Formula, Symmetry, Case, Method, Mean NN distance [Å], z_max − z_min of the slab's atomic positions [Å], Shortest interatomic contact [Å]
MnCo (100), Pmma, 7.8 Å slab, PBEsol, 2.318, 5.751, 2.295
Nb2Pd (100), Fmmm, 7.2 Å slab, r2SCAN, 2.729, 5.487, 2.724